First-principles data

Crystal  Space group  Theory  Result
V4O7F5  P1  r2SCAN+U  dNN(V–O) 1.61 Å; dNN(V–F) 1.85 Å
Ta4W3Cr  P4/mmm  r2SCAN meta-GGA  absolute local spin moment on Cr including SOC 1.06 Bohr magnetons; net spin magnetic moment including spin–orbit interaction 0.71 μB per formula unit